{"compound": "NaZnMoO4(OH)", "space_group": "No. 62", "method": "r²SCAN", "nearest-neighbour O–H distance [angstrom]": 0.97, "nearest-neighbour Mo–O distance [angstrom]": 1.75, "nearest-neighbour Zn–O distance [angstrom]": 1.94, "nearest-neighbour Na–O distance [angstrom]": 2.28}
{"compound": "Sr3LaAu4", "space_group": "No. 229", "method": "r²SCAN", "nearest-neighbour La–Au distance [angstrom]": 3.28, "nearest-neighbour Sr–Au distance [angstrom]": 3.28}
{"compound": "YSi", "space_group": "Cmcm", "method": "r²SCAN", "closest Si–Si contact distance [angstrom]": 2.46, "nearest-neighbour Y–Si distance [angstrom]": 2.95}
{"compound": "Y4NiRu2", "space_group": "No. 166", "method": "r²SCAN", "nearest-neighbour Y–Ru distance [angstrom]": 2.89, "nearest-neighbour Y–Ni distance [angstrom]": 2.93}
{"compound": "POCl3", "space_group": "No. 62", "method": "r²SCAN+rVV10", "nearest-neighbour P–O distance [angstrom]": 1.46, "nearest-neighbour P–Cl distance [angstrom]": 1.99}
{"compound": "ScZn2In", "space_group": "Cmcm", "method": "r²SCAN", "closest Zn–Zn contact distance [angstrom]": 2.80, "nearest-neighbour Sc–Zn distance [angstrom]": 2.85, "nearest-neighbour Zn–In distance [angstrom]": 2.90}
{"compound": "La2NiGa", "space_group": "No. 11", "method": "r²SCAN", "nearest-neighbour Ni–Ga distance [angstrom]": 2.41, "nearest-neighbour La–Ni distance [angstrom]": 2.59}
{"compound": "Ca5Ir", "space_group": "No. 62", "method": "r²SCAN", "nearest-neighbour Ca–Ir distance [angstrom]": 2.83}
{"compound": "MnCo", "space_group": "Pm-3m", "method": "r²SCAN", "nearest-neighbour Mn–Co distance [angstrom]": 2.46}
{"compound": "Ir2PtGe4", "space_group": "No. 12", "method": "r²SCAN", "nearest-neighbour Ir–Ge distance [angstrom]": 2.37, "nearest-neighbour Pt–Ge distance [angstrom]": 2.52}
{"compound": "Cs2Cu2Si8O19", "space_group": "No. 11", "method": "r²SCAN", "nearest-neighbour Si–O distance [angstrom]": 1.58, "nearest-neighbour Cu–O distance [angstrom]": 1.89, "nearest-neighbour Cs–O distance [angstrom]": 3.12}
{"compound": "Mg2Pd3P2", "space_group": "No. 12", "method": "r²SCAN", "nearest-neighbour Pd–P distance [angstrom]": 2.34, "nearest-neighbour Mg–P distance [angstrom]": 2.76}
{"compound": "ScV4Ru5", "space_group": "No. 123", "method": "r²SCAN", "nearest-neighbour V–Ru distance [angstrom]": 2.55, "nearest-neighbour Sc–Ru distance [angstrom]": 2.76}
{"compound": "CaNb4O6", "space_group": "P4/mmm", "method": "r²SCAN", "nearest-neighbour Nb–O distance [angstrom]": 2.00, "nearest-neighbour Ca–O distance [angstrom]": 2.79}
{"compound": "BaAuIn2Al", "space_group": "No. 107", "method": "r²SCAN", "nearest-neighbour Au–Al distance [angstrom]": 2.53, "nearest-neighbour Au–In distance [angstrom]": 2.88, "nearest-neighbour Ba–Al distance [angstrom]": 3.56}
{"compound": "TiPd5Au2", "space_group": "No. 139", "method": "r²SCAN", "closest Pd–Pd contact distance [angstrom]": 2.71, "nearest-neighbour Ti–Pd distance [angstrom]": 2.71, "closest Au–Au contact distance [angstrom]": 2.83}
{"compound": "Co6Be5Ge", "space_group": "No. 65", "method": "r²SCAN", "nearest-neighbour Co–Be distance [angstrom]": 2.22, "nearest-neighbour Co–Ge distance [angstrom]": 2.31}
{"compound": "Ba3SnS4", "space_group": "No. 25", "method": "r²SCAN+rVV10", "nearest-neighbour Sn–S distance [angstrom]": 2.66, "nearest-neighbour Ba–S distance [angstrom]": 3.09}
{"compound": "Sc6BiSb3As2", "space_group": "C2/m", "method": "r²SCAN", "nearest-neighbour Sc–As distance [angstrom]": 2.75, "nearest-neighbour Sc–Sb distance [angstrom]": 2.86, "nearest-neighbour Sc–Bi distance [angstrom]": 2.92}
{"compound": "CaPt2Si2", "space_group": "No. 139", "method": "r²SCAN", "closest Si–Si contact distance [angstrom]": 2.42, "nearest-neighbour Pt–Si distance [angstrom]": 2.45, "nearest-neighbour Ca–Si distance [angstrom]": 3.21}
{"compound": "Sc2MnRh3", "space_group": "No. 164", "method": "r²SCAN", "nearest-neighbour Sc–Rh distance [angstrom]": 2.67, "nearest-neighbour Mn–Rh distance [angstrom]": 2.72}
{"compound": "LiInMo2O8", "space_group": "P21/c", "method": "r²SCAN", "nearest-neighbour Mo–O distance [angstrom]": 1.71, "nearest-neighbour Li–O distance [angstrom]": 1.97, "nearest-neighbour In–O distance [angstrom]": 2.11}
{"compound": "Y5NbN6", "space_group": "No. 12", "method": "r²SCAN", "nearest-neighbour Nb–N distance [angstrom]": 2.25, "nearest-neighbour Y–N distance [angstrom]": 2.38}
{"compound": "Sr22Nb10O47", "space_group": "P1", "method": "r²SCAN", "nearest-neighbour Nb–O distance [angstrom]": 1.80, "nearest-neighbour Sr–O distance [angstrom]": 2.36}
{"compound": "K2NbI4Br2", "space_group": "No. 12", "method": "r²SCAN+rVV10", "nearest-neighbour Nb–Br distance [angstrom]": 2.54, "nearest-neighbour Nb–I distance [angstrom]": 2.81, "nearest-neighbour K–Br distance [angstrom]": 3.48}
{"compound": "Sr3Cu2In4", "space_group": "No. 12", "method": "r²SCAN", "nearest-neighbour Cu–In distance [angstrom]": 2.74, "nearest-neighbour Sr–In distance [angstrom]": 3.26, "nearest-neighbour Sr–Cu distance [angstrom]": 3.31}
{"compound": "Cr3Pd13", "space_group": "No. 38", "method": "r²SCAN", "nearest-neighbour Cr–Pd distance [angstrom]": 2.69, "closest Pd–Pd contact distance [angstrom]": 2.70}
{"compound": "MgHg2CdTe4", "space_group": "No. 121", "method": "r²SCAN+rVV10", "nearest-neighbour Mg–Te distance [angstrom]": 2.78, "nearest-neighbour Cd–Te distance [angstrom]": 2.82, "nearest-neighbour Hg–Te distance [angstrom]": 2.83}
{"compound": "Mg3Ga11", "space_group": "No. 71", "method": "r²SCAN", "closest Ga–Ga contact distance [angstrom]": 2.55, "nearest-neighbour Mg–Ga distance [angstrom]": 2.98}
{"compound": "Mg2Pd3Ag", "space_group": "Cmmm", "method": "r²SCAN", "nearest-neighbour Mg–Pd distance [angstrom]": 2.70, "nearest-neighbour Pd–Ag distance [angstrom]": 2.76}
{"compound": "C22H20CoN6O10", "space_group": "P-1", "method": "r²SCAN+rVV10", "nearest-neighbour Co–N distance [angstrom]": 2.08}
{"compound": "ScFe2SiC", "space_group": "No. 63", "method": "r²SCAN", "nearest-neighbour Fe–C distance [angstrom]": 1.78, "nearest-neighbour Fe–Si distance [angstrom]": 2.31, "nearest-neighbour Sc–C distance [angstrom]": 2.45}